{"compound": "unsupported (110) nanosheet comprising 8 cationic layers of m-HfO2 (P21/c)", "system": "1 × (2 N replacing 3 O) per surface in a 38 Å² cell", "method": "r2SCAN+rVV10", "remark": "not checked against measurements", "avg. cation Bader charge, cation layer no. 1 from surface, avg. of both faces [e]": 2.45, "avg. cation Bader charge, cation layer no. 2 from surface, avg. of both faces [e]": 2.57, "avg. cation Bader charge, cation layer no. 3 from surface, avg. of both faces [e]": 2.64, "avg. cation Bader charge, cation layer no. 4 from surface, avg. of both faces [e]": 2.65}
{"compound": "unsupported (-111) nanosheet comprising 5 cationic layers of m-ZrO2 (P21/c)", "system": "1 O replaced by 2 Cl apiece on each surface per 44 Å² cell", "method": "r2SCAN+rVV10", "remark": "not checked against measurements", "avg. cation Bader charge, cation layer no. 1 from surface, avg. of both faces [e]": 2.64, "avg. cation Bader charge, cation layer no. 2 from surface, avg. of both faces [e]": 2.68, "avg. cation Bader charge, cation layer no. 3 from surface, avg. of both faces [e]": 2.67}
{"compound": "a free-standing (111) film of 5 cation layers cut from monoclinic (P21/c) Hf0.5Zr0.5O2", "system": "Hf and Zr in alternate planes, with 3 NH3 taken up on each face per 49 Å² cell", "method": "r2SCAN+rVV10", "remark": "not checked against measurements; sensitive to the arrangement of H", "average Bader charge on the cations of cation plane 1, counting from the surface of higher vacuum energy [e]": 2.64, "average Bader charge on the cations of cation plane 2, counting from the surface of higher vacuum energy [e]": 2.66, "average Bader charge on the cations of cation plane 3, counting from the surface of higher vacuum energy [e]": 2.66, "average Bader charge on the cations of cation plane 4, counting from the surface of higher vacuum energy [e]": 2.66, "average Bader charge on the cations of cation plane 5, counting from the surface of higher vacuum energy [e]": 2.63}
{"compound": "unsupported (10-10) nanosheet of 6 cation layers taken from the wurtzite polymorph of AlN (P6_3mc)", "system": "clean surface, 3×2 supercell", "method": "r2SCAN+rVV10", "remark": "not checked against measurements", "avg. cation Bader charge, cation layer no. 1 from surface, avg. of both faces [e]": 2.38, "avg. cation Bader charge, cation layer no. 2 from surface, avg. of both faces [e]": 2.41, "avg. cation Bader charge, cation layer no. 3 from surface, avg. of both faces [e]": 2.42}
{"compound": "substrate-free ultrathin film of anatase-type TiO2 (parent space group I41/amd, (100) orientation, 8 cation layers)", "system": "2×1 supercell, 2 NH3 adsorbed on each surface per 72 Å² cell", "method": "r2SCAN+rVV10", "remark": "not checked against measurements", "avg. cation Bader charge, cation layer no. 1 from surface, avg. of both faces [e]": 2.30, "avg. cation Bader charge, cation layer no. 2 from surface, avg. of both faces [e]": 2.33, "avg. cation Bader charge, cation layer no. 3 from surface, avg. of both faces [e]": 2.36, "avg. cation Bader charge, cation layer no. 4 from surface, avg. of both faces [e]": 2.36}
{"compound": "(100)-cut slab of θ-Al2O3 (C2/m) with 5 cationic layers and vacuum on both sides", "system": "bare slab, Miller indices for a 11.8 × 2.9 × 5.6 Å cell", "method": "r2SCAN+rVV10", "remark": "not checked against measurements", "average Bader charge on the cations of cation plane 1, counting from the surface of higher vacuum energy [e]": 2.49, "average Bader charge on the cations of cation plane 2, counting from the surface of higher vacuum energy [e]": 2.50, "average Bader charge on the cations of cation plane 3, counting from the surface of higher vacuum energy [e]": 2.50, "average Bader charge on the cations of cation plane 4, counting from the surface of higher vacuum energy [e]": 2.51, "average Bader charge on the cations of cation plane 5, counting from the surface of higher vacuum energy [e]": 2.50}
{"compound": "freestanding corundum-type Ga2O3 (α phase, R-3c) nanosheet with (0001) faces and a thickness of 5 cation layers", "system": "bare slab, Miller indices for a 5.0 × 5.0 × 13.4 Å cell", "method": "r2SCAN+rVV10", "remark": "not checked against measurements", "avg. cation Bader charge, cation layer no. 1 from surface, avg. of both faces [e]": 1.91, "avg. cation Bader charge, cation layer no. 2 from surface, avg. of both faces [e]": 1.98, "avg. cation Bader charge, cation layer no. 3 from surface, avg. of both faces [e]": 1.97}
{"compound": "a free-standing (110) film of 8 cation layers cut from cubic (fluorite, Fm-3m) CeO2", "system": "with 2 HF taken up on each face per 42 Å² cell", "method": "r2SCAN+rVV10", "remark": "not checked against measurements; sensitive to the arrangement of H", "average Bader charge on the cations of cation plane 1, counting from the surface of higher vacuum energy [e]": 2.43, "average Bader charge on the cations of cation plane 2, counting from the surface of higher vacuum energy [e]": 2.39, "average Bader charge on the cations of cation plane 3, counting from the surface of higher vacuum energy [e]": 2.39, "average Bader charge on the cations of cation plane 4, counting from the surface of higher vacuum energy [e]": 2.38, "average Bader charge on the cations of cation plane 5, counting from the surface of higher vacuum energy [e]": 2.38, "average Bader charge on the cations of cation plane 6, counting from the surface of higher vacuum energy [e]": 2.39}